[r²SCAN] amorphous InGaZnO₄ with an O vacancy, sample average, EF set to the CBM, μ = ½E(O₂) (remark: a learned potential made the glass; not checked against measurements): formation plus migration energy for long-range diffusion, from the lowest-energy site, charge state +2 = 3.29 eV
[PBEsol ΔSCF on r²SCAN+rVV10 geometries] Mo(110) slab with a p(2×1) array of O adatoms in threefold-coordinated hollows (½ monolayer), Si atom (in C2H8NSi; bonded to 2 H and N, and to O of the surface) of reacted SiH3(NMe2) (split into C2H8NSi (on Mo and O) and H (on Mo)), θ = 0.89 nm⁻² (remark: not checked against measurements; other products may be lower): core-level Si 2p3/2 binding-energy shift (relative to Si bonded to 3 H and N in gaseous SiH3(NMe2), after adding the adsorbate-free surface's work function) = 0.14 eV
[rev-vdW-DF2] elementary step H₂* → 2H* on Ru(0001) with a H precoverage of 13.8 × 10¹⁴ atoms/cm², surface cell area 1.02 nm²: d(H–H) at the saddle point for the bond being cleaved = 1.08 Å, transition-state imaginary-mode wavenumber with immobile slab atoms, sign dropped = 555 cm^-1, net Bader charge of the adsorbate at the transition state = -0.08 e
[transition-state theory on HSE06-D3(BJ)//r²SCAN+rVV10] amorphous Si₃N₄ film surface with NH₂ and NH site densities of 4.3 and 4.3 nm⁻², respectively, reaction [C2H3O2]* + WCl5 → Cl* + [C2H3O2]WCl4 at a full inhibitor layer of acetic acid (bound by AcOH + NH2* → C2H3O2* + NH3; 4.3 per nm²), less one molecule per cell,, 1.16 nm² supercell, gas pressure 10 Pa (remark: not checked against measurements; its edge-sharing tetrahedra may be unusually reactive; one patch of a glass that a learned potential made; the slab has a lower form; with estimated vibrations): log₁₀ of the net reaction rate per surface site (s⁻¹) at 250 °C, side reactions ignored = -8.8, log₁₀ of the net reaction rate per surface site (s⁻¹) at 400 °C, side reactions ignored = -7.1, log₁₀ of the net reaction rate per surface site (s⁻¹) at 550 °C, side reactions ignored = -5.9
[rev-vdW-DF2] hydroxylated monoclinic HfO₂(1̄11) slab carrying 2.3 bridging and 2.3 terminal OH groups per square nanometer, band of the bend of OH bonded to two Hf (the highest in wavenumber of 5 such; one mode per cell) at the reacting site after the step O-H* + HfBr4 → O-HfBr3* + HBr, cell area 1.3 nm² (remark: such values missed their lab check in r2SCAN+rVV10; the product may have lower forms): harmonic vibrational frequency = 1080 cm^-1
[transition-state theory on HSE06-D3(BJ)//r²SCAN+rVV10] amorphous SiO2 with 4.1 OH per nm², reaction [C4H10O3P]* + Ru(dmbd)(CO)3 → [C4H10O3P]Ru(dmbd)(CO)2* + CO (Ru(dmbd)(CO)3 = tricarbonyl(2,3-dimethylbutadiene)ruthenium) at a full inhibitor layer of butylphosphonic acid (bound by BuPO3H2 + OH* → PC4H10O3* + H2O; 3.4 per nm²), 1.45 nm² cell, gas at 10 Pa (remark: not checked against measurements; one patch of a glass that a learned potential made; the slab has a lower form; with estimated vibrations): Arrhenius-form activation energy for release of the gaseous product from the surface at 250 °C = 0.22 eV, log10 of the desorption rate constant of the gaseous product in s⁻¹ at 250 °C = 11.1
[scalar-relativistic r²SCAN] Si–Cr pair (neutral atoms, isolated), interaction energy as a fraction of the bare internuclear repulsion, lowest state identified (remark: not checked against measurements): ratio of the interatomic potential to the unscreened nuclear Coulomb repulsion at 1.6 Å = 0.000965, ratio of the interatomic potential to the unscreened nuclear Coulomb repulsion at 1.8 Å = 9.42e-06, ratio of the interatomic potential to the unscreened nuclear Coulomb repulsion at 2 Å = -0.000482
[r²SCAN-D4//ωB97X-D3(BJ)] gas-phase dissociative electron attachment e⁻ + APTES → CH3CH2OSi(CH2CH2CH2)(OCH2CH3)2⁻ (rearranged) + NH2, parent molecule: (3-aminopropyl)triethoxysilane (remark: not checked against measurements): thermochemical threshold at 0 K = 2.16 eV